r2SCAN meta-GGA predicts that a (001)-oriented surface of monoclinic TaAgAl in P2/m, No. 10 has a specific surface energy of 0.97 J/m^2.

r2SCAN meta-GGA gives a (311)-oriented surface of cubic Ti6Fe7Al16 in Fm-3m, No. 225 a specific surface energy of 2.02 J/m^2.